{"compound": "Ba2OsBiO6", "space_group": "R-3", "system": "under 1.5 GPa", "method": "HISS", "remark": "not the ground state; without LO-TO splitting", "ω_max(Γ) [1/cm]": 802}
{"compound": "K2ZnGeCl6", "space_group": "R3", "system": "ε_biax = +1.5% in the (10-10) plane", "method": "PET-OMAD-S (machine-learned potential)", "remark": "without LO-TO splitting", "ω_max(Γ) [1/cm]": 344}
{"compound": "NaCdBi", "space_group": "F-43m", "method": "SOGGA", "G_Hill [GPa]": 14.53, "polycrystalline Young's modulus (Hill) [GPa]": 38.01, "single-crystal elastic constant C11 [GPa]": 50.66, "single-crystal elastic constant C12 [GPa]": 24.20, "single-crystal elastic constant C44 [GPa]": 15.46, "Hill-averaged Poisson ratio": 0.308}
{"compound": "monoclinic Ba2BiTaO6", "method": "BEEF-vdW", "mean atomic volume [Å³/atom]": 16}
{"compound": "Sn3S2Se4", "space_group": "P3m1", "method": "rVV10", "effective mass of electrons [m0]": 0.29}
{"compound": "CoNiCu4", "space_group": "P4/mmm", "method": "PBEsol+DMFT", "largest screened d-shell local moment in the paramagnetic phase [Bohr magnetons]": 1.169, "largest equal-time local magnetic moment of any d shell [Bohr magnetons]": 1.682, "quasiparticle mass renormalization": 2.994}
{"compound": "AlGa2Ge", "space_group": "P4/mmm", "method": "PET-OMAD-S (machine-learned potential)", "remark": "without LO-TO splitting", "ω_max(Γ) [1/cm]": 204}
{"compound": "ordered In0.6Al0.4P", "space_group": "R3m", "method": "PET-OMat-S (machine-learned potential)", "frequency of the lowest Γ-point optical mode (negative values denote imaginary frequencies) [1/cm]": 42.39, "average κL at 300 K [W m⁻¹ K⁻¹]": 26.70, "in-plane (⊥ c) lattice thermal conductivity at 300 K [W m⁻¹ K⁻¹]": 32.44, "κph ∥ c at 300 K [W m⁻¹ K⁻¹]": 15.22, "average κL at 300 K (isotopically pure) [W m⁻¹ K⁻¹]": 26.78}
{"compound": "Zn2Cd2OTe3", "space_group": "C2", "method": "DFT-PBEsol", "G_Hill [GPa]": 18.54, "polycrystalline Young's modulus (Hill) [GPa]": 50.17, "Hill-averaged Poisson ratio": 0.353, "aggregate compressional wave velocity VP [km s⁻¹]": 3.637, "S-wave velocity of the polycrystalline material [km s⁻¹]": 1.733, "Debye temperature from elastic constants [K]": 197.5}
{"compound": "TlAsF6 (thallium hexafluoroarsenate)", "space_group": "R-3", "method": "DFT (LDA)", "remark": "doubtful: it includes the strain energy of another functional's geometry", "formation enthalpy [eV/atom]": -2.2}
{"compound": "Ti2AgH2", "space_group": "I4/mmm", "method": "hybrid DFT (HSE06)", "remark": "without LO-TO splitting", "ω_max(Γ) [1/cm]": 1392}
{"compound": "NbRuCo2", "space_group": "P4/mmm", "method": "DFT-PBEsol", "frequency of the lowest Γ-point optical mode (negative values denote imaginary frequencies) [1/cm]": 162.8}
{"compound": "TiSnS4", "space_group": "P3m1", "system": "ε_biax = -2% in the (0001) plane", "method": "DFT (LDA)", "calculated lowest direct band-gap energy E_dir [eV]": 0.412}
{"compound": "CuAgB2O4", "space_group": "C2", "method": "vdW-DF3-opt2", "effective mass of electrons [m0]": 0.85}
{"compound": "ordered CoS0.5Te0.5", "space_group": "P-4m2", "method": "DFT (r2SCAN)", "density [g/cm³]": 6.577, "avg. NN distance rNN [angstrom]": 2.186, "a-axis lattice constant [angstrom]": 3.874, "lattice constant c [angstrom]": 4.670, "average Co-site bond length (2 nearest neighbors) [angstrom]": 2.085}
{"compound": "CsAuSe", "space_group": "Cmcm", "method": "hybrid DFT (HSE06)", "calculated lowest direct band-gap energy E_dir [eV]": 2.797}